r²SCAN run on Sr-Au-Zn-In compound Sr2Au3Zn4In (P-4m2) finished: resistivity times mean free path along worst axis = 34.7 ×10⁻¹⁶ Ω m²
r²SCAN run on Ca-Ag-Zn compound Ca2Ag5Zn5 (Pmmm) finished: resistivity times mean free path along worst axis = 13.9 ×10⁻¹⁶ Ω m²
r²SCAN run on Co5Zn3 (Cmmm) finished: resistivity times mean free path along worst axis = 13.7 ×10⁻¹⁶ Ω m², spin polarisation of current = 78 %
r²SCAN run on Sr-In-Al compound Sr6In5Al (Cmmm) finished: resistivity times mean free path along worst axis = 17.8 ×10⁻¹⁶ Ω m²
r²SCAN run on Mn2Se3 (manganese selenide) (C2/m) finished: resistivity times mean free path along worst axis = 53.0 ×10⁻¹⁶ Ω m², spin polarisation of current = 100 %
r²SCAN run on LaPtGe (lanthanum platinum germanide) (P-6m2) finished: resistivity times mean free path along worst axis = 84.9 ×10⁻¹⁶ Ω m²
r²SCAN run on Gd-Ga compound GdGa6 (P4/nbm) finished: resistivity times mean free path along worst axis = 58.4 ×10⁻¹⁶ Ω m²
r²SCAN run on Y-Au-Ga compound Y2AuGa3 (Fmmm) finished: resistivity times mean free path along worst axis = 29.3 ×10⁻¹⁶ Ω m²
r²SCAN run on La-Ni-Al compound LaNi4Al (Cmmm) finished: resistivity times mean free path along worst axis = 23.7 ×10⁻¹⁶ Ω m²
r²SCAN run on Ba-Ag compound Ba4Ag (Fdd2) finished: resistivity times mean free path along worst axis = 89.6 ×10⁻¹⁶ Ω m²
r2SCAN+rVV10 run on Ba2In2As3 (barium indium arsenide) (C2/m) finished: resistivity times mean free path along worst axis = 641 ×10⁻¹⁶ Ω m²
r²SCAN run on Mn-Rh-Ga compound MnRh2Ga3 (P4/mmm) finished: resistivity times mean free path along worst axis = 22.9 ×10⁻¹⁶ Ω m²
r²SCAN run on ScAg2 (I4/mmm) finished: resistivity times mean free path along worst axis = 17.4 ×10⁻¹⁶ Ω m²
r2SCAN+rVV10 run on Ag-Bi compound AgBi2 (C2/m) finished: resistivity times mean free path along worst axis = 12.0 ×10⁻¹⁶ Ω m²
r²SCAN run on Ti2ZnGe3 (Amm2) finished: resistivity times mean free path along worst axis = 20.1 ×10⁻¹⁶ Ω m²
r²SCAN run on Y2CoGe (Amm2) finished: resistivity times mean free path along worst axis = 46.1 ×10⁻¹⁶ Ω m², spin polarisation of current = -28 %
r²SCAN run on Sr2CaPt4Sb3 (strontium calcium platinum antimonide) (P-4m2) finished: resistivity times mean free path along worst axis = 27.7 ×10⁻¹⁶ Ω m²
r2SCAN+rVV10 run on Ti2SbTe2 (R-3m) finished: resistivity times mean free path along worst axis = 143 ×10⁻¹⁶ Ω m²
r²SCAN run on Ni-Pt-Cu compound Ni5Pt4Cu (C2/m) finished: resistivity times mean free path along worst axis = 11.4 ×10⁻¹⁶ Ω m², spin polarisation of current = 48 %
r²SCAN run on Gd-Zn-Ga compound GdZnGa (P63/mmc) finished: resistivity times mean free path along worst axis = 19.9 ×10⁻¹⁶ Ω m², spin polarisation of current = 3 %
r²SCAN run on Ti3InCN (P-3m1) finished: resistivity times mean free path along worst axis = 77.9 ×10⁻¹⁶ Ω m²
r²SCAN run on Mg-Ag-Al compound MgAgAl2 (Cmcm) finished: resistivity times mean free path along worst axis = 17.8 ×10⁻¹⁶ Ω m²
r²SCAN run on Sc6MgSb2 (scandium magnesium antimonide) (P-62m) finished: resistivity times mean free path along worst axis = 51.1 ×10⁻¹⁶ Ω m²
r²SCAN run on BaAu6Ge2 (barium gold germanide) (P4/mmm) finished: resistivity times mean free path along worst axis = 16.9 ×10⁻¹⁶ Ω m²
r²SCAN run on La2RuAuN (P4/mmm) finished: resistivity times mean free path along worst axis = 17.4 ×10⁻¹⁶ Ω m²
r²SCAN run on Ti-Ni-Ga compound TiNi2Ga5 (I4/mmm) finished: resistivity times mean free path along worst axis = 37.3 ×10⁻¹⁶ Ω m²
r²SCAN run on La2Sc4Si3O2 (I4/mmm) finished: resistivity times mean free path along worst axis = 64.9 ×10⁻¹⁶ Ω m², spin polarisation of current = 31 %
r²SCAN run on Ti-Co-Rh compound Ti5Co4Rh (P4/mmm) finished: resistivity times mean free path along worst axis = 57.9 ×10⁻¹⁶ Ω m²
r²SCAN run on Co-Al compound Co3Al (Cmcm) finished: resistivity times mean free path along worst axis = 10.2 ×10⁻¹⁶ Ω m², spin polarisation of current = 76 %
r²SCAN run on La2Ta3Si4 (lanthanum tantalum silicide) (P21/c) finished: resistivity times mean free path along worst axis = 39.9 ×10⁻¹⁶ Ω m²
r²SCAN run on CaMnIrSi2 (calcium manganese iridium silicide) (I-4m2) finished: resistivity times mean free path along worst axis = 22.5 ×10⁻¹⁶ Ω m², spin polarisation of current = 38 %
r²SCAN run on HfRu3Al2 (P4/mmm) finished: resistivity times mean free path along worst axis = 10.1 ×10⁻¹⁶ Ω m²